At the r2SCAN+rVV10 level, the reaction Si-O + HCl → Si-Cl + H-O of one molecule with one Si-O bond in bond-switching model of amorphous SiO$_{2}$ at normal density (in the product structure for one 1.62 Å bond of the attacked SiO4 unit, selected for low transition-state energy, the leaving O bridging 2 Si at an angle of 122°) (remark: the glass is a bond-switching model; the attacked bond doesn't fully break) shows a Si···O separation of the attacked centre and the leaving atom of 1.82 angstrom, a Si–Cl distance (attacked atom to the molecule's Cl) of 2.19 angstrom, a separation of the migrating hydrogen from the molecule-derived chlorine of 2.33 angstrom and an interatomic distance between the departing O and the migrating H of 1.00 angstrom. According to harmonic transition-state theory on optB88-vdW//rev-vdW-DF2, scission of Al(C$_{2}$H$_{5}$)$_{3}$F* into Al(C$_{2}$H$_{5}$)$_{2}$F* and C$_{2}$H$_{5}$* on Al-terminated ZrAl$_{3}$ (110) in the D0₂₃ (ZrAl3-type) structure (remark: the same calculation in rev-vdW-DF2 missed its lab check on barriers) has a lg(k$_{fwd}$/s⁻¹) at 200 °C of 7.4, a lg(k$_{fwd}$/s⁻¹) at 300 °C of 8.5, a lg(k$_{fwd}$/s⁻¹) at 400 °C of 9.2 and a log10 of the backward rate constant in site⁻¹ s⁻¹ at 300 °C and unit coverages of 6.2. At the LDA on rescaled PBEsol geometries level, the ledge along [0001] on the (10-10)-oriented surface of Co (P6$_{3}$/mmc) (one-layer step derived from non-reconstructed vicinal (4-1-30), 8.6 Å terraces capped by a narrowly spaced plane pair, energetically preferred edge termination at the PBEsol level, its lowest-coordination site being Co with 7 nearest neighbors) (remark: such dipoles came out smaller than the few measured ones) shows a step-edge dipole p$_{step}$ per unit cell along the step (positive if the work function drops) of 0.183 D. At the PBEsol ΔSCF on HSE06 geometries level, an O atom (bonded to 2 Si at 1.63 to 1.64 Å with an angle of 119°; 3.6 Å from the defect's centre; 0.9 Å into the amorphous SiO2 from the interface at the Si face (0001) of 4H-SiC) at interstitial H (charge -1; 3.1 Å into the amorphous SiO2 from the interface at the Si face (0001) of 4H-SiC) in a stack of nitrided SiO$_{2}$/4H-SiC (polar faces) (remark: atoms' shifts narrowly missed their lab check; one small model of the interface) shows an O 1s core-level shift with respect to the mean binding energy in the interior of a-SiO$_{2}$ without the defect of -1.30 eV, an initial-state component of the O 1s binding-energy shift, referenced to the average peak position inside the pristine a-SiO$_{2}$ of -0.59 eV and a core-hole relaxation contribution to the O 1s chemical shift vs. the defect-free a-SiO$_{2}$ interior average of -0.71 eV. According to r2SCAN+rVV10, tetragonal (P42/nmc) ZrO2 with Sr on 6.25% of the cation sites and Ta on 12.5% of the cation sites (stress-free, one quasi-random Zr26Ta4Sr2O64 cell) (remark: not checked against measurements; the tetragonal cell is distorted, and is tetragonal only on average; the atoms moved further after the cell was relaxed, which leaves some stress) has an isotropic aggregate bulk modulus, (K$_{V}$ + K$_{R}$)/2 of 125 GPa and a Hill-averaged shear modulus of 44 GPa. At the rev-vdW-DF2 with HSE06 band edges level, Au replacing Mg in MgAl$_{2}$O$_{4}$ spinel (Δμ$_{i}$ = 0 for all elements, relative to the elemental phases) (remark: not checked against measurements) shows a ΔH$_{f}$ (E$_{F}$ = E$_{VBM}$ + E$_{g}$/2) of 8.42 eV and an equilibrium charge state for a mid-gap Fermi level of -1 e. According to PBE0-D3(BJ)/SMD//B3LYP-D4, the process NH$_{2}$OH + SiH(SiH$_{3}$)(OSiH$_{3}$)$_{2}$ → Si(ONH$_{2}$)(SiH$_{3}$)(OSiH$_{3}$)$_{2}$ + H$_{2}$ in the aqueous phase (1 M in pure H2O, no dissociation, no explicit solvent waters) (remark: checked against only a few measurements) has a ΔG$_{rxn}$ at 25 °C of -71.4 kJ/mol. At the DD-r2SCAN level, Fe replacing Al in wurtzite AlN (N↑ − N↓ equivalent to 5 μB at q = 0 and 4 μB at q = -1) (remark: such values missed their lab check) shows a vertical emission energy for radiative electron capture at charge state 0 of 1.98 eV, a vertical photoionisation energy for electron release from charge state -1 of 3.45 eV, an E$_{em}$ for hole capture at q = -1 (vertical, if radiative) of 3.20 eV and a vertical photoionization energy for hole emission from charge state 0 of 4.66 eV. According to r2SCAN with half a core hole, an O atom (neighbours Ga at 1.85 Å (which has 4 O), Ga at 1.90 Å (4 O), Ga at 1.94 Å (3 O); 2.88 Å from the defect) at an O vacancy (charge 0; the missing O was bonded to 2 Ga and 1 Zn; nearest metals Ga at 1.6 Å, Ga at 1.7 Å, Zn at 2.6 Å, Ga at 3.0 Å and Ga at 3.3 Å) in amorphous Ga-Zn-O with Ga:Zn = 5:1 (broadening of 1 eV, energy axis shifted so the ZnO peak matches experiment) (remark: not checked against measurements; a learned potential made the glass) has a peak photoabsorption cross section in the single-peaked O K-edge spectrum of 1.75 Mb. At the r2SCAN+rVV10 level, a single B atom adsorbed on bare Ge(100) in the p(2×2) asymmetric-dimer reconstruction (remark: this method missed its lab check on barriers; the search for paths was incomplete; a lower route may have been missed; a lower site may have been missed; the adatom is metastable, as it's lower once it enters or rearranges the surface; it may sink or react before it hops) shows a hopping diffusion barrier E$_{hop}$ along the next-easiest direction after the easiest of 0.936 eV. According to DD-r2SCAN, Sr replacing Hf neighboring an O-site vacancy in m-HfO$_{2}$ (O sublattice position coordinated by 3 Hf atoms, mean separation 2.08 Å, total spin magnetization 0 μB (charge state +2), 1 μB (charge state +1), metastable state of the +1 defect) (remark: one charge is never the lowest (negative U)) has a ΔQ (+2/+1) of 3.57 amu^½ Å and a maximum atomic displacement between charge states +2 and +1 of 0.30 angstrom. At the transition-state theory on PBEsol with r2SCAN+rVV10's prefactor level, the isolated Al adatom on Re(0001) at an A step (square microfacet) (remark: the same calculation in r2SCAN+rVV10 missed its lab check on barriers; only a scale, as the barrier is under 3 kT) shows a k$_{terrace}$ per path for hopping (T = 250 °C) of 2.4e+11 s⁻¹ and a k$_{terrace}$ per path for hopping (T = 400 °C) of 4.3e+11 s⁻¹. According to LAK on r2SCAN geometries, an O atom (bonded to 4 In; 3.95 Å from the defect) at interstitial H (charge +1; as a hydroxyl; nearest metals In at 2.4 Å, In at 2.7 Å, In at 2.8 Å, In at 2.9 Å and In at 3.7 Å) in a-In$_{2}$O$_{3}$ (remark: such values missed their lab check; a learned potential made the glass) has a ¹⁷O quadrupolar coupling constant C_Q of 2.57 MHz. At the PBEsol level, atomic copper adsorbed on the (100) surface of TiN (Fm-3m) (step-site Cu bonded to 1 step-edge Ti plus 1 step-bottom Ti, non-reconstructed (501) slab, steps ∥ [010], 10.5 Å terraces, 8.4 Å of step per adsorbate) shows a vertical position with respect to the bulk-terminated step edge (positive upward) of 0.47 angstrom, a lateral offset from the unrelaxed step edge toward the lower terrace of 2.30 angstrom and a shortest Cu-Ti interatomic distance of 2.54 angstrom. According to DD-PBE0 on HSE06 geometries, Mg replacing Hf neighboring Y replacing Hf in ordered Hf$_{0.5}$Zr$_{0.5}$O$_{2}$ (Pc) (polar orthorhombic phase, Hf and Zr in alternate (001) planes, charge 0, spin 1/2, about C1 symmetry, nucleus: O with 2 Zr at 2.09 to 2.10 Å, 1 O at 2.17 Å and 1 Hf at 2.63 Å, with the most spin) (remark: a lower, rearranged state exists) has an isotropic hyperfine interaction with the oxygen-17 nucleus of -41.8 MHz, an anisotropic ¹⁷O hyperfine coupling constant b (A∥ = a + 2b) of -94.6 MHz, an eQV_zz/h at the ¹⁷O nucleus of -9.64 MHz and a N↑ − N↓ in the atom's Voronoi cell of 0.599 electrons. According to PBEsol on HSE06 geometries, a Ga dangling bond (backed by three N) with added Cl (charge +2; at the interface at the Ga face (0001) of GaN; nearest its centre are Cl at 1.2 Å, Ga at 1.2 Å and O at 2.1 Å) in a stack of Al$_{2}$SiO$_{5}$/GaN(0001) (remark: atoms' shifts narrowly missed their lab check; one small model of the interface; includes a wider rearrangement of the stack; atoms move off their sites) has an initial-state contribution to the defect-induced Ga 2p binding-energy shift of an atom 4.0 Å from the defect's center of 0.58 eV, a defect-induced Ga 2p core-level binding energy shift (initial-state approximation, mean of 2 atoms at 4.1 Å from the defect centre) of 0.60 eV, an initial-state contribution to the defect-induced N 1s binding-energy shift of an atom 4.2 Å from the defect's center of 0.59 eV and an initial-state contribution to the defect-induced O 1s binding-energy shift of an atom 4.3 Å from the defect's center of 1.34 eV. At the DD-PBE0 on HSE06 geometries level, Cr on Mg's site in MgO (Fm-3m) (charge +1, spin 3/2, about Oh symmetry, nucleus: Mg with 6 O at 2.08 to 2.12 Å, 2.99 Å from the atom with the most spin, mean of 12 alike) (remark: the isotropic part lacks core polarization) shows an A$_{iso}$(²⁵Mg) of -0.30 MHz and an axial component b of the ²⁵Mg hyperfine tensor (A$_{∥}$ = A$_{iso}$ + 2b) of -0.18 MHz. According to rev-vdW-DF2, the elementary step BH$_{3}$* → BH$_{2}$* + H* on I-covered Mo(321) with 6.3 preadsorbed I atoms per nm² (slab area 1.11 × 10⁻¹⁴ cm² per cell) (remark: this method missed its lab check on clean surfaces' barriers; any barrier to entering the layer is left out) has a transition-state energy relative to the gas-phase reactant of -2.06 eV. According to r2SCAN, an O atom (bonded to 1 In and 2 Zn; 1.62 Å from the defect) at interstitial H (charge -1; as a hydroxyl; nearest metals Zn at 2.3 Å, Zn at 2.4 Å, Zn at 2.4 Å, In at 2.7 Å and Zn at 2.8 Å) in amorphous In-Zn-O with In:Zn = 1:3 (remark: such values missed their lab check; a learned potential made the glass; it may ionize in a larger cell; metals trap two of the electrons, and in HSE06 such forms are almost never as stable as charge +1; includes a lasting rearrangement of the glass) has a ¹⁷O quadrupolar coupling constant C_Q of 2.86 MHz and a η (EFG) of 0.38. At the LAK on r2SCAN geometries level, an O atom (bonded to 3 In and 1 Zn; 3.34 Å from the defect) at an O vacancy (charge +2; the missing O was bonded to 2 In and 2 Zn; nearest metals Zn at 2.3 Å, In at 2.4 Å, In at 2.4 Å, Zn at 2.7 Å and In at 3.8 Å) in amorphous In-Zn oxide (In:Zn = 5:1) (remark: such values missed their lab check; a learned potential made the glass) shows a ¹⁷O quadrupolar coupling constant C_Q of -1.67 MHz. According to HSE06, La replacing Zr neighboring La replacing Zr in ZrSiO$_{4}$ (I4$_{1}$/amd) (charge +2, spin 2, about C2 symmetry, nucleus: O with 1 Si at 1.65 Å and 2 Zr at 2.20 to 2.30 Å, 2.3 Å from the atom with the most spin, mean of 2 alike) (remark: the defect's images may have set the spin's place) has an isotropic hyperfine interaction with the oxygen-17 nucleus of -11.4 MHz, an anisotropic ¹⁷O hyperfine coupling constant b (A∥ = a + 2b) of -11.8 MHz, an eQV_zz/h at the ¹⁷O nucleus of 3.51 MHz, a quadrupole asymmetry parameter of 0.65, a N↑ − N↓ in the atom's Voronoi cell of 0.283 electrons and an integrated s spin density inside the atomic PAW sphere of 0.007 electrons. According to r2SCAN ΔSCF, the O atom (of those within 4 Å) whose 1s level changes most at an O vacancy holding one H (charge -1; with two electrons trapped on metals) in amorphous In-Ga-Zn oxide (In:Ga:Zn = 2:1:1) (remark: not checked against measurements; a learned potential made the glass; most sites may ionize in a larger cell; some sites aren't minima in HSE06; some sites include a lasting rearrangement of the glass; most sites are probably less stable than at charge +1) has a dispersion (1 s.d.) of oxygen 1s core-level shifts among 34 sites of 0.45 eV. At the r2SCAN on HSE06 geometries level, B replacing C neighboring B replacing Si in zinc-blende SiC (3C polytype, charge -1, spin 1/2, about C3v symmetry, nucleus: B with 3 Si at 1.93 Å and 1 B at 2.06 Å, part of the defect and with the most spin) shows a C$_{Q}$(¹¹B) of 2.52 MHz and a N↑ − N↓ in the atom's Voronoi cell of 0.373 electrons. At the binary-encounter-Bethe (BEB) theory on G0W0 levels//ωB97X-D3(BJ) level, gaseous YCl2(NHMe) (name: dichloro(methylamido)yttrium) (remark: not checked against measurements) shows a maximum of the total ionization cross section σ$_{ion}$(E) for electron collisions of 17.3 Å² and an incident electron energy at maximum ionization cross section of 70 eV.